{"formula": "SnGa₂GeTe₂", "sg": "R3m", "xc": "r2SCAN+rVV10", "density [g/cm³]": 5.43, "energy above competing phases [meV/atom]": 24, "cohesive energy [eV/atom]": 3.35}
{"formula": "Hf₂CrN₄", "sg": "Pnma", "xc": "DFT (r2SCAN)", "density [g/cm³]": 10.63, "energy above competing phases [meV/atom]": 151, "cohesive energy [eV/atom]": 6.40, "states at Fermi level [per eV per atom]": 0.22}